Formula; Symmetry; Case; Functional; Remark; Result
CrB-type nickel monoboride; -; -; PBE; -; "density of electronic states g(E) within roughly 0.2 eV on either side of the Fermi level 0.281 states/eV per atom; average band velocity magnitude at E_F 4.835 10⁵ m/s"
3R-ZrCl2; R3m; sheet, 5 layers; HSE06@PBE; -; calculated band-gap energy 1.33 eV
Al2CuMg; Cmcm, orthorhombic; (001) surface plane, 14.2 Å film; r2SCAN; -; electron work function 4.33 eV
CuCo; P-6m2, hexagonal; (11-20) surface plane, 6.2 Å film; vdW-DF-cx; -; magnetic moment per atom 0.87 μB/atom
O'3-NaNiO2; C2/m; (100) surface, 7.5 Å film; PBEsol; -; "density of electronic states g(E) within roughly 0.2 eV on either side of the Fermi level 0.344 states/eV per atom; spin polarisation in the vicinity of the Fermi level -75.07 %; maximum atom-resolved spin moment 0.636 μ_B"
ordered Sc0.25In0.25Al0.5N; Pm, monoclinic; -; LDA; doubtful; hole effective mass (harmonic mean over directions) 1.323 m₀
NiCo3Si8; I4/mmm, tetragonal; neutral interstitial O, 24-atom cell; AM05; -; density of electronic states g(E) within roughly 0.4 eV on either side of the Fermi level 0.238 states/eV per atom
ordered ZnSe0.75Te0.25; P3m1, trigonal; -; HSEsol; -; "calculated widest DOS gap near the Fermi level E_F 1.403 eV; calculated electronic gap between occupied and empty levels 1.403 eV"
Fe7Ru; P-6m2; Cu substituting for Fe (site 3 of 3), 1 in 21; r2SCAN; -; "cell parameter a 5.122 Å; lattice parameter c 4.407 Å; mean distance between the dopant and its 12 nearest neighbours 2.609 Å"
sodium tantalate; R3c, rhombohedral; (11-20) surface plane, 11.0 Å film; LDA; -; electron affinity χ 3.90 eV
zircon-type thorium silicate; -; (100) surface plane, 10.7 Å film; r2SCAN; -; "mean nearest-neighbour distance 1.746 Å; film thickness measured between the outermost atomic centers 9.492 Å; closest atom–atom distance 1.607 Å"
Ge5C; P3m1, trigonal; (11-20) surface plane, 3.8 Å film; r2SCAN; -; electron affinity χ 4.31 eV
hexagonal lanthanum oxysulfide; -; neutral La vacancy, 30-atom cell, from the pure elements; LDA; doubtful: it includes the strain energy of another functional's geometry; formation energy 12.68 eV
MoGeSi; I4mm, tetragonal; -; PBEsol; without LO-TO splitting; highest optical phonon frequency at Γ 363 cm⁻¹
Na3BSe2S; Cc, monoclinic; -; PBEsol; -; volume per atom 22.4 Å³/atom
BaZrO3; I4/mcm; Cl substituting for O (site 1 of 2), 1 in 18; SevenNet-0 (machine-learned potential); -; ΔE_sub 2.96 eV